Simulation summary

Ag3 Pd1 Sc4 in P4/mmm by HSE06 => ΔEf -0.48 eV per atom